Relaxed structures from a DFT study of Nb on W's site next to O on Se's site in WSe2 (P63/mmc); 2H polytype, at the measured lattice

They can include metastable forms, forms that only their symmetry keeps from distorting, and reference structures, such as a clean host or a free molecule. Many lattices were held, and may come from another functional. Learned potentials proposed many of the starting structures, and made any amorphous part.

A supercell with the defect (1 Nb, 1 O, 47 Se and 23 W atoms, charge -1), relaxed in r2SCAN:
72
Lattice="-9.846 5.6846 0 -9.846 -5.6846 0 3.282 0 12.96" pbc="T T T"
Se -8.195 -4.736 1.562
Se -13.12 -1.896 1.562
Se -9.835 -1.895 1.563
Se -6.55 -1.894 1.562
Se -3.28 -1.892 1.564
Se -14.759 0.948 1.563
Se -11.48 0.947 1.562
Se -8.193 0.947 1.562
Se -4.914 0.938 1.563
Se -1.633 0.946 1.562
Se -9.838 3.79 1.563
Se -6.554 3.786 1.562
W -9.835 -3.789 3.229
W -6.553 -3.788 3.23
W -14.758 -0.947 3.23
W -11.476 -0.947 3.229
W -8.192 -0.948 3.229
W -4.914 -0.948 3.238
W -1.633 -0.948 3.231
W -13.117 1.895 3.231
W -9.834 1.893 3.227
W -6.551 1.893 3.23
W -3.273 1.894 3.228
W -8.192 4.737 3.228
Se -8.195 -4.738 4.897
Se -13.118 -1.895 4.897
Se -9.836 -1.894 4.896
Se -6.557 -1.897 4.902
Se -3.274 -1.899 4.9
Se -14.759 0.947 4.898
Se -11.475 0.946 4.898
Se -8.195 0.947 4.897
Se -4.912 0.949 4.901
Se -1.631 0.951 4.894
Se -9.833 3.788 4.893
Se -6.553 3.788 4.897
Se -1.617 -0.93 7.87
Se -9.859 -3.78 8.059
Se -6.563 -3.784 8.076
Se -14.772 -0.953 8.086
Se -11.493 -0.949 8.075
Se -8.216 -0.938 8.085
Se -4.944 -0.943 8.053
Se -13.138 1.883 8.053
Se -9.846 1.913 8.071
Se -6.57 1.897 8.076
Se -3.272 1.892 8.071
Se -8.203 4.727 8.06
W -8.216 -4.738 9.721
W -13.125 -1.905 9.744
W -9.86 -1.899 9.742
W -6.571 -1.892 9.742
Nb -3.188 -1.835 9.694
W -1.629 0.85 9.673
W -14.776 0.949 9.743
W -4.925 0.945 9.733
W -11.495 0.952 9.73
W -8.215 0.963 9.745
W -6.578 3.786 9.744
W -9.928 3.858 9.674
O -1.595 -0.916 10.725
Se -9.886 -3.845 11.381
Se -6.578 -3.792 11.397
Se -14.773 -0.952 11.406
Se -11.491 -0.942 11.405
Se -8.217 -0.942 11.407
Se -4.894 -0.94 11.411
Se -3.235 1.83 11.379
Se -13.111 1.922 11.409
Se -6.566 1.896 11.407
Se -9.886 1.976 11.377
Se -8.275 4.739 11.381

A supercell with the defect (1 Nb, 1 O, 47 Se and 23 W atoms, charge -1), relaxed in HSE06:
72
Lattice="-9.846 5.6846 0 -9.846 -5.6846 0 3.282 0 12.96" pbc="T T T"
Se -8.193 -4.737 1.574
Se -13.117 -1.897 1.575
Se -9.833 -1.895 1.574
Se -6.548 -1.893 1.576
Se -3.277 -1.892 1.578
Se -14.756 0.949 1.574
Se -11.478 0.947 1.574
Se -8.191 0.946 1.574
Se -4.911 0.939 1.576
Se -1.631 0.945 1.575
Se -9.836 3.791 1.575
Se -6.552 3.786 1.574
W -9.833 -3.79 3.229
W -6.55 -3.789 3.23
W -14.756 -0.947 3.229
W -11.474 -0.948 3.229
W -8.19 -0.948 3.229
W -4.912 -0.948 3.238
W -1.63 -0.948 3.232
W -13.115 1.895 3.231
W -9.832 1.893 3.227
W -6.549 1.893 3.23
W -3.271 1.894 3.229
W -8.191 4.737 3.228
Se -8.193 -4.738 4.884
Se -13.116 -1.895 4.883
Se -9.834 -1.895 4.884
Se -6.555 -1.898 4.889
Se -3.271 -1.898 4.888
Se -14.757 0.947 4.885
Se -11.473 0.946 4.884
Se -8.193 0.947 4.884
Se -4.91 0.949 4.889
Se -1.629 0.95 4.883
Se -9.831 3.787 4.881
Se -6.551 3.789 4.884
Se -1.62 -0.93 7.884
Se -9.863 -3.782 8.072
Se -6.565 -3.784 8.088
Se -14.775 -0.952 8.098
Se -11.495 -0.947 8.086
Se -8.218 -0.938 8.097
Se -4.944 -0.943 8.067
Se -13.14 1.885 8.068
Se -9.848 1.916 8.085
Se -6.571 1.898 8.087
Se -3.273 1.892 8.084
Se -8.209 4.728 8.074
W -8.218 -4.738 9.721
W -13.125 -1.903 9.743
W -9.864 -1.898 9.741
W -6.573 -1.894 9.741
Nb -3.188 -1.833 9.696
W -1.633 0.848 9.675
W -14.78 0.95 9.743
W -4.927 0.947 9.732
W -11.495 0.952 9.73
W -8.215 0.964 9.744
W -6.58 3.785 9.743
W -9.931 3.859 9.677
O -1.601 -0.917 10.717
Se -9.888 -3.842 11.366
Se -6.581 -3.792 11.386
Se -14.774 -0.952 11.394
Se -11.492 -0.941 11.392
Se -8.218 -0.943 11.392
Se -4.9 -0.94 11.397
Se -3.24 1.833 11.366
Se -13.114 1.919 11.396
Se -6.567 1.896 11.394
Se -9.885 1.973 11.364
Se -8.275 4.739 11.369

A supercell with the defect (1 Nb, 1 O, 47 Se and 23 W atoms, charge -1), relaxed in PBEsol:
72
Lattice="-9.846 5.6846 0 -9.846 -5.6846 0 3.282 0 12.96" pbc="T T T"
Se -8.193 -4.737 1.561
Se -13.118 -1.897 1.561
Se -9.833 -1.896 1.562
Se -6.549 -1.895 1.564
Se -3.275 -1.893 1.567
Se -14.757 0.949 1.562
Se -11.478 0.947 1.561
Se -8.19 0.945 1.56
Se -4.911 0.94 1.565
Se -1.631 0.944 1.562
Se -9.835 3.79 1.562
Se -6.552 3.785 1.561
W -9.832 -3.79 3.232
W -6.55 -3.79 3.234
W -14.755 -0.947 3.232
W -11.473 -0.948 3.232
W -8.189 -0.948 3.233
W -4.911 -0.948 3.242
W -1.628 -0.948 3.236
W -13.114 1.895 3.235
W -9.831 1.893 3.23
W -6.549 1.893 3.234
W -3.269 1.894 3.233
W -8.189 4.737 3.231
Se -8.193 -4.739 4.904
Se -13.115 -1.895 4.903
Se -9.833 -1.895 4.902
Se -6.554 -1.898 4.909
Se -3.27 -1.898 4.908
Se -14.756 0.946 4.904
Se -11.472 0.946 4.904
Se -8.193 0.946 4.904
Se -4.91 0.949 4.908
Se -1.627 0.95 4.903
Se -9.83 3.787 4.9
Se -6.55 3.789 4.903
Se -1.621 -0.93 7.863
Se -4.945 -0.943 8.048
Se -13.14 1.885 8.048
Se -9.862 -3.78 8.054
Se -6.564 -3.782 8.069
Se -14.775 -0.952 8.077
Se -11.495 -0.949 8.069
Se -8.219 -0.937 8.078
Se -9.849 1.915 8.066
Se -6.573 1.896 8.069
Se -3.274 1.891 8.065
Se -8.207 4.727 8.055
W -8.217 -4.737 9.717
W -13.129 -1.904 9.74
W -9.863 -1.897 9.74
W -6.575 -1.889 9.738
Nb -3.191 -1.835 9.691
W -1.633 0.848 9.672
W -14.777 0.948 9.738
W -4.929 0.944 9.73
W -11.499 0.951 9.727
W -8.218 0.962 9.743
W -6.579 3.786 9.74
W -9.932 3.86 9.674
O -1.6 -0.916 10.719
Se -9.887 -3.839 11.379
Se -6.58 -3.791 11.397
Se -14.775 -0.951 11.407
Se -11.494 -0.94 11.406
Se -8.219 -0.942 11.409
Se -4.901 -0.942 11.409
Se -3.24 1.835 11.378
Se -13.118 1.92 11.407
Se -6.567 1.896 11.408
Se -9.887 1.973 11.376
Se -8.272 4.739 11.38

A supercell with the defect (1 Nb, 1 O, 47 Se and 23 W atoms, charge -1), relaxed in RPBE:
72
Lattice="-9.846 5.6846 0 -9.846 -5.6846 0 3.282 0 12.96" pbc="T T T"
Se -8.194 -4.736 1.537
Se -13.12 -1.897 1.538
Se -9.836 -1.896 1.537
Se -6.549 -1.894 1.536
Se -3.281 -1.892 1.538
Se -14.76 0.948 1.537
Se -11.481 0.946 1.537
Se -8.192 0.945 1.536
Se -4.914 0.937 1.536
Se -1.633 0.944 1.538
Se -9.839 3.79 1.537
Se -6.554 3.785 1.537
W -9.834 -3.79 3.228
W -6.552 -3.789 3.229
W -14.758 -0.947 3.229
W -11.476 -0.949 3.228
W -8.192 -0.949 3.227
W -4.914 -0.948 3.237
W -1.633 -0.949 3.23
W -13.118 1.895 3.229
W -9.834 1.892 3.225
W -6.55 1.892 3.229
W -3.274 1.893 3.227
W -8.192 4.737 3.227
Se -8.195 -4.739 4.92
Se -13.119 -1.897 4.92
Se -9.836 -1.895 4.919
Se -6.557 -1.897 4.923
Se -3.275 -1.899 4.923
Se -14.759 0.947 4.921
Se -11.476 0.946 4.919
Se -8.196 0.945 4.919
Se -4.913 0.949 4.925
Se -1.631 0.949 4.916
Se -9.833 3.786 4.915
Se -6.554 3.788 4.919
Se -1.62 -0.931 7.859
Se -9.859 -3.78 8.038
Se -4.942 -0.942 8.032
Se -13.137 1.885 8.03
Se -3.272 1.892 8.049
Se -8.205 4.729 8.038
Se -6.561 -3.782 8.054
Se -14.773 -0.953 8.06
Se -11.492 -0.949 8.052
Se -8.214 -0.937 8.06
Se -9.847 1.914 8.05
Se -6.57 1.897 8.052
W -8.215 -4.737 9.722
W -13.127 -1.904 9.744
W -9.859 -1.898 9.742
W -6.57 -1.889 9.743
Nb -3.194 -1.838 9.697
W -14.773 0.949 9.742
W -4.926 0.945 9.734
W -1.631 0.854 9.68
W -11.496 0.952 9.731
W -8.216 0.962 9.746
W -6.577 3.788 9.743
W -9.925 3.856 9.681
O -1.598 -0.917 10.759
Se -9.883 -3.838 11.405
Se -6.575 -3.79 11.42
Se -14.772 -0.951 11.431
Se -11.491 -0.941 11.428
Se -8.216 -0.941 11.432
Se -4.894 -0.941 11.434
Se -3.239 1.835 11.405
Se -13.114 1.922 11.432
Se -6.565 1.897 11.43
Se -9.884 1.972 11.403
Se -8.269 4.739 11.407
